Relaxed structures from a DFT study of Mo on Al's site near the interface of amorphous Al2O3 on amorphous InGaZnO4

They can include metastable forms and reference structures, such as a clean host or a free molecule. Learned potentials proposed many of the starting structures, and made any amorphous part.

A periodic cell (Al103Ga40In40MoO316Zn40, charge +1, net moment 2 μB), relaxed in HSE06:
540
Lattice="11 11 0 -11 11 0 0 0 25.6374" pbc="T T T"
O -3.42 9.453 0.222
O 7.657 9.561 0.187
O 0.252 9.898 0.213
O 0.284 20.919 0.244
Ga -2.695 3.73 0.305
Ga -2.663 14.73 0.295
In 2.55 3.932 0.494
In 2.597 14.946 0.462
O -5.297 7.177 0.629
Zn 6.862 11.257 0.637
Zn -4.084 11.212 0.67
Zn -7.453 11.544 0.68
Zn 3.562 11.529 0.67
O 5.784 7.215 0.858
O -2.049 5.314 1.079
In -0.076 6.116 1.14
In -7.414 7.515 1.056
In 3.495 7.501 1.136
O 1.352 7.704 1.117
In -1.594 9.058 1.058
Ga -5.331 16.211 1.133
O -2.011 16.312 1.062
Ga 5.689 16.306 1.091
In -0.027 17.124 1.144
O 1.411 18.708 1.116
In -1.559 20.091 1.089
O 3.827 5.41 1.235
O -5.184 14.207 1.185
O 5.861 14.242 1.213
O 3.836 16.393 1.261
O -1.937 2.668 1.632
O -7.645 9.806 1.58
O 3.334 9.764 1.564
O -7.94 13.21 1.646
O 3.064 13.215 1.616
O -1.898 13.666 1.612
Zn 0.014 13.864 1.607
Zn -0.032 2.883 1.654
O 0.401 11.928 1.714
O 0.376 0.956 1.753
Zn -9.518 9.634 1.839
Zn 1.452 9.69 1.812
O 0.911 4.478 2.188
O 5.706 11.286 2.24
O 0.929 15.456 2.168
O -5.19 11.28 2.323
O -1.325 7.509 2.521
O -2.19 10.554 2.476
O -1.331 18.507 2.516
O 8.837 10.511 2.589
Ga -5.187 13.094 2.59
Ga 5.805 13.075 2.578
O -4.621 5.563 2.872
O -4.621 16.522 2.888
Zn -2.549 16.772 2.918
Zn -2.556 5.772 2.953
O -6.695 7.692 3.059
O 4.301 7.685 3.104
Ga -0.625 11.28 3.084
Ga 10.401 11.28 3.148
In 4.306 9.88 3.436
Ga -8.152 13.01 3.446
Ga 2.862 13.01 3.418
O 0.418 9.715 3.49
In -6.721 9.863 3.469
Zn -2.133 13.848 3.521
O 0.433 20.693 3.498
Zn -2.163 2.802 3.551
O 1.113 6.715 3.728
O 1.092 17.688 3.675
O -3.819 13.036 3.813
O 7.157 12.958 3.826
Ga -0.222 7.96 3.945
O 4.613 13.638 3.898
O -6.395 13.653 3.896
Ga 1.376 15.848 3.948
Ga -0.233 18.935 3.949
Ga 1.35 4.865 3.981
Zn 5.025 15.643 4.009
In -3.61 10.899 4.132
O -8.093 11.331 4.124
O 2.907 11.321 4.072
Zn -5.993 15.671 4.05
O -1.706 4.505 4.268
In -4.975 7.316 4.277
In 6.047 7.342 4.318
In 7.482 10.881 4.276
O -1.71 15.548 4.256
Zn 2.9 18.096 4.255
O 1.63 2.992 4.357
Zn 2.92 7.105 4.354
O -4.956 9.371 4.397
O 6.074 9.401 4.364
O 1.655 13.983 4.351
O -0.874 12.447 4.478
O -0.901 1.422 4.552
O 3.211 5.156 4.589
O 3.233 16.16 4.556
O -3.091 6.881 4.986
Zn -9.375 10.145 5.04
Zn 1.637 10.17 5.03
O -8 8.807 5.122
O -3.097 17.918 5.073
O 3.012 8.841 5.159
O -2.239 10.067 5.494
Ga -5.312 13.384 5.529
Ga 5.716 13.36 5.535
O 6.202 15.158 5.533
O -4.826 15.179 5.562
Zn 0.109 2.903 5.668
O -0.366 8.104 5.737
O 8.793 10.079 5.695
Zn 0.144 13.944 5.672
O -0.334 19.073 5.734
O 0.839 4.891 5.893
O -4.436 11.857 5.933
O 0.871 15.885 5.859
In -2.749 4.995 5.961
O 6.635 11.877 6.035
In -2.745 16.005 5.966
O -5.912 6.813 6.119
O 5.039 6.83 6.122
In 2.768 4.017 6.391
In 2.797 15.019 6.36
In -2.346 8.22 6.542
In -1.214 11.531 6.483
O -6.878 13.3 6.594
O 4.133 13.302 6.583
Zn 0.288 6.54 6.723
O 0.838 10.73 6.724
In 9.82 11.501 6.734
Zn 0.311 17.507 6.718
In -2.268 19.209 6.691
O -10.118 10.712 6.75
In -7.104 8.266 6.931
In 3.911 8.321 6.967
O -1.261 13.589 7.029
O -1.269 2.585 7.098
Zn -8.265 11.907 7.113
Zn 2.742 11.924 7.144
O 1.48 2.516 7.19
O 1.498 13.528 7.19
O -6.828 10.363 7.297
O 4.183 10.406 7.342
Zn -5.356 5.386 7.401
O -1.609 6.315 7.362
Zn -5.369 16.385 7.391
O -1.564 17.237 7.376
O 1.737 7.697 7.625
O 1.799 18.64 7.592
In -4.628 10.803 7.665
O -3.56 4.446 7.8
O -3.933 8.802 7.79
O 7.047 8.797 7.848
In 6.443 10.824 7.781
O -3.568 15.427 7.797
Ga 0.834 9.311 7.932
Ga 0.855 20.238 7.892
O 3.984 4.477 8.008
O 3.991 15.492 7.99
O -2.56 11.414 8.134
O 8.474 11.419 8.399
In -2.913 13.543 8.493
Ga 4.398 13.723 8.547
O -0.845 19.884 8.49
In 8.078 13.577 8.551
Ga -6.588 13.7 8.561
O -0.849 9.076 8.681
O -4.917 12.876 8.656
O 6.07 12.91 8.656
In 0.247 3.039 8.815
In 0.253 14.015 8.818
Zn -2.451 5.556 9.009
O -6.781 8.306 9.031
Zn -2.425 16.486 9.023
O 4.207 8.331 9.066
O -7.655 12.139 9.104
O 3.325 12.189 9.141
Ga -7.103 10.193 9.187
Ga 3.895 10.231 9.225
O -5.069 6.102 9.301
O 5.903 6.103 9.277
O -9.02 9.734 9.34
O 1.985 9.778 9.364
O -0.032 1.078 9.485
O -1.542 3.852 9.647
Zn 2.258 7.594 9.588
In -4.691 8.139 9.633
O -0.032 12.098 9.568
O -1.566 14.76 9.632
Zn 2.265 18.58 9.576
In 6.305 8.123 9.675
O -5.287 10.363 9.786
O 5.681 10.419 9.866
O 1.654 3.91 10.036
In -1.625 10.904 9.962
O 1.683 14.912 9.999
Zn -9.327 11.503 10.085
Ga -1.019 18.923 10.082
O -2.674 7.095 10.235
Ga -1 7.925 10.183
Zn 1.662 11.509 10.173
O -2.665 18.039 10.222
Ga 4.691 5.283 10.363
O 0.49 6.933 10.42
In 9.386 11.196 10.426
O -6.499 14.425 10.376
O 4.528 14.432 10.377
Ga 4.711 16.293 10.395
O 0.488 17.95 10.404
Zn -4.858 12.217 10.556
Zn 6.042 12.351 10.57
O -2.909 12.463 10.591
O 7.98 12.718 10.677
O 3.207 6.411 10.78
O 3.224 17.428 10.778
Ga 2.855 3.023 11.195
Ga 2.865 14.028 11.179
O -1.241 9.393 11.341
O -1.26 20.358 11.286
In 1.207 5.343 11.634
In 1.224 16.355 11.589
In -1.833 3.051 11.719
O -8.833 12.405 11.68
O 2.17 12.437 11.738
In -1.818 13.821 11.712
O -7.607 9.362 11.859
O 3.39 9.355 11.863
O 5.439 5.921 12.025
Zn -3.491 6.363 11.99
Ga -6.768 7.521 12.002
Ga 4.22 7.51 11.989
O -5.096 8.48 11.988
O 5.899 8.465 11.957
Zn -3.451 17.247 11.961
O -5.567 5.936 12.053
O -5.732 12.216 12.248
O -0.064 14.715 12.176
O -0.04 3.702 12.303
O 5.229 12.221 12.278
Zn -6.003 10.331 12.431
Zn 5.024 10.324 12.37
O -2.87 15.499 12.409
O -0.906 1.028 12.546
O 2.828 4.234 12.548
O -2.9 4.633 12.461
O 2.851 15.27 12.502
O -0.85 12.142 12.848
Ga 0.905 1.248 12.986
Ga -1.199 8.961 13.142
Ga 0.974 12.302 13.115
Ga -1.201 19.885 13.083
O -2.703 18.733 13.212
O -2.697 7.788 13.25
Ga -8.722 9.105 13.328
Zn 4.358 4.887 13.431
Ga 2.298 9.124 13.351
O 0.544 19.245 13.422
O 3.267 7.351 13.525
O 0.552 8.299 13.454
Zn 4.35 15.89 13.462
O 3.26 18.362 13.53
O 0.595 5.631 13.664
Ga -5.057 13.038 13.709
Ga 5.96 13.032 13.708
O 0.623 16.581 13.671
Ga 6.687 8.421 13.765
Ga -4.31 8.458 13.803
O -3.207 13.189 13.825
O 7.819 13.206 13.781
O -9.517 10.738 13.886
O 1.558 10.772 13.94
Al 0.005 14.985 13.922
O -5.119 14.843 14.031
O 5.879 14.829 14.038
Al 0.065 4.014 14.101
Al -3.26 4.093 14.096
O -4.76 10.203 14.098
O 6.268 10.175 14.07
Al -3.234 15.052 14.075
O 0.882 2.443 14.334
O 1.021 13.626 14.362
O 9.503 9.95 14.545
O -1.503 9.944 14.642
Al 0.654 6.999 14.675
Al 0.658 17.96 14.663
In -1.696 12.061 14.825
In 9.311 12.068 14.753
O -1.573 3.85 14.861
O -1.517 14.86 14.853
O -3.545 5.601 15.078
O -7.92 9.242 15.113
O 3.12 9.227 15.124
O -3.524 16.566 15.054
O 5.746 7.59 15.222
Al -7.362 7.522 15.342
Al 3.649 7.498 15.333
O -5.261 7.629 15.251
O 4.127 5.685 15.354
O 5.345 12.448 15.39
O -5.69 12.456 15.389
O 4.136 16.714 15.362
O -0.787 7.245 15.644
Al -9.098 10.442 15.629
O -0.804 18.237 15.59
Al 1.967 10.444 15.675
Al -4.82 10.944 15.697
Al 6.199 10.918 15.67
O 3.059 3.382 15.819
O 1.983 6.771 15.767
Al -5.17 16.667 15.822
O 1.977 17.77 15.768
Al -5.174 5.722 15.865
O 3.086 14.417 15.857
O 0.675 4.253 16.043
Al -1.179 19.977 16.013
Al 1.385 2.506 16.072
Al 2.455 5.037 16.079
Al -2.353 6.503 16.072
Al -1.16 8.98 16.11
Al 1.409 13.545 16.12
Al 2.489 16.064 16.135
Al -2.354 17.483 16.064
O -3.183 11.314 16.247
O 7.844 11.308 16.208
O -8.783 11.985 16.312
O 2.252 12.015 16.315
O -2.811 8.25 16.385
O 8.191 8.248 16.358
O 0.489 9.665 16.383
O -0.462 12.882 16.445
Al -6.417 13.756 16.425
Al 4.615 13.77 16.412
O 0.712 15.274 16.384
O 0.441 20.668 16.38
O -0.503 1.871 16.454
Al -1.202 3.568 16.669
Al -1.149 14.582 16.684
O 5.542 9.741 16.794
O -5.469 9.768 16.822
O -5.261 15.092 16.791
O 5.749 15.118 16.79
Al 6.51 8.201 16.925
Al -4.487 8.235 16.955
O -2.07 5.15 17.214
O -2.919 13.811 17.234
O 8.067 13.816 17.246
O -2.067 16.142 17.212
O -7.035 7.686 17.301
O 3.967 7.66 17.297
O -4.355 6.406 17.397
O -4.338 17.378 17.363
Al -3.718 4.334 17.632
Al -3.715 15.318 17.62
O -8.284 10.169 17.722
O 2.74 10.172 17.699
Al 4.196 9.306 17.841
Al -3.1 12.164 17.79
Al 7.91 12.152 17.758
O 2.514 5.199 17.851
Al -6.817 9.33 17.859
O -6.731 12.929 17.94
O 4.312 12.939 17.92
O 2.6 16.231 17.9
O 1.524 2.575 18.056
Al 0.995 9.581 18.088
Al 2.651 12.062 18.144
O 1.543 13.544 18.108
Al 0.978 20.579 18.093
Al -8.384 12.043 18.15
Al 2.731 6.866 18.322
Al 2.758 17.895 18.359
O -0.679 3.517 18.493
O -0.819 9.084 18.529
O -0.702 14.49 18.528
Al 1.128 15.326 18.5
O 1.38 7.948 18.577
O 6.495 11.529 18.632
O 1.385 18.948 18.576
O -0.796 20.091 18.596
Al -0.118 1.797 18.655
Al 1.164 4.297 18.654
O -4.254 8.514 18.734
O 6.716 8.478 18.713
O -4.52 11.568 18.668
Al -0.104 12.786 18.686
O -10.149 11.208 18.84
O -1.669 11.806 18.753
O 9.321 11.825 18.76
O 0.133 5.74 18.918
O 0.864 11.18 18.861
O 0.106 16.755 18.86
Al -3.793 17.774 19.144
Al -1.54 5.051 19.21
Al -3.789 6.8 19.158
Al -1.536 16.045 19.204
O -3.531 4.751 19.34
O -2.05 6.835 19.326
Al -0.303 7.435 19.27
O -3.55 15.736 19.335
O -2.062 17.828 19.337
Al -0.304 18.434 19.277
Al 5.135 12.514 19.449
Al -5.911 12.514 19.485
O -6.446 9.361 19.641
O 4.554 9.354 19.636
Al -1.519 10.289 19.642
Al 9.499 10.314 19.653
Al -4.623 9.989 19.801
Al 6.386 9.969 19.767
O 3.478 6.727 19.928
O -7.677 11.875 19.905
O 3.368 11.898 19.87
O 3.491 17.756 19.966
O 1.927 4.232 20.349
O 1.84 15.271 20.311
O -5.028 6.403 20.374
O 5.963 6.395 20.372
O 6.017 13.805 20.423
O 0.457 1.929 20.453
O -3.005 10.189 20.508
O 7.998 10.154 20.473
O 0.437 12.883 20.477
O -5.079 13.834 20.479
Al 4.855 7.775 20.717
Al -10.029 11.209 20.724
Al 0.952 11.169 20.737
Al -6.139 7.776 20.754
Al -4.83 15.634 20.785
Al 6.167 15.632 20.776
O -1.234 4.709 20.941
O -8.962 9.753 20.852
O 2.084 9.751 20.869
Al 3.757 10.501 20.922
O -5.431 11.372 20.895
O 5.598 11.355 20.872
O -1.23 15.706 20.933
O 0.09 7.482 21
Al -7.266 10.444 20.961
Al 2.963 16.455 21.026
O 0.116 18.454 21.003
Al 2.955 5.495 21.07
O -0.564 10.321 21.082
O -0.575 21.409 21.104
Al 1.303 14.011 21.43
Al 1.31 3.008 21.48
O -4.799 8.807 21.466
O 6.2 8.791 21.48
O 4.385 15.527 21.608
Al 6.657 12.678 21.741
O 4.395 4.679 21.77
Al 0.04 5.785 21.799
Al 1.641 8.16 21.765
Al -4.42 12.674 21.813
Al 0.108 16.741 21.773
Al 1.661 19.16 21.764
O 3.616 8.166 22.004
O -7.382 8.301 21.998
O 1.802 6.281 22.141
Al -3.406 9.633 22.132
Al 7.611 9.64 22.105
O 1.864 17.279 22.137
O -2.75 13.342 22.23
O 8.276 13.375 22.228
O -3.83 4.832 22.312
O -3.797 15.844 22.302
Al -2.126 4.21 22.398
Al -2.099 15.169 22.374
O 0.966 11.426 22.549
O -9.99 11.466 22.54
O 2.666 13.438 22.481
O -8.303 13.461 22.507
O 0.44 3.979 22.634
O 0.445 14.956 22.612
O 3.835 10.956 22.714
O -7.133 10.942 22.764
Al -0.413 10.211 22.876
Al 4.143 14.308 22.872
Al -6.859 14.364 22.933
Al -0.39 21.261 22.88
O -1.956 9.063 22.992
O 9.055 9.076 22.982
O -3.994 11.123 23.018
O 7.085 11.156 22.975
O -1.229 5.932 23.078
O 5.551 13.216 23.077
O -5.392 13.4 23.139
O -1.106 16.918 23.089
O 0.758 8.828 23.276
Al 2.429 11.843 23.297
Al -8.528 11.858 23.315
O 0.726 19.83 23.275
O -5.975 6.47 23.554
Al -6.851 7.937 23.619
Al 4.123 8.095 23.642
Al 5.367 11.139 23.621
Al -4.446 5.752 23.704
Al -5.644 10.84 23.728
Al -4.354 16.714 23.718
Al -1.548 18.475 23.705
Al -1.735 7.449 23.758
Al -2.332 12.694 23.848
Al 8.673 12.697 23.839
O 5.279 6.785 23.892
O -1.689 3.537 24.199
O -3.427 7.141 24.189
O -5.625 9.137 24.241
O 5.293 9.383 24.207
O -1.037 11.511 24.172
O 9.996 11.539 24.178
O -1.694 14.536 24.177
O -3.223 18.038 24.158
Al 0.092 3.917 24.325
Al 0.098 14.93 24.302
O 4.093 14.494 24.63
O -6.938 14.49 24.694
O 2.837 8.068 24.794
O 2.839 19.075 24.753
Al 1.024 8.386 25.015
O -8.86 11.549 24.972
O 2.14 11.526 24.961
Al -5.292 13.633 25.03
Al 1.06 19.406 25.022
O -4.342 4.582 25.081
Mo 6.498 8.146 25.079
Al 5.721 13.71 25.06
O -4.327 15.614 25.124
O 0.988 5.127 25.213
O -0.75 7.648 25.222
Al -4.44 8.211 25.182
O -5.804 11.81 25.221
O 5.182 11.904 25.224
O -3.501 12.97 25.181
O 7.493 12.984 25.159
O 1.015 16.11 25.208
O -0.694 18.67 25.244
O 0.552 13.554 25.307
O 0.573 2.575 25.358
Al 0.434 0.748 25.516
Al 0.422 11.731 25.474
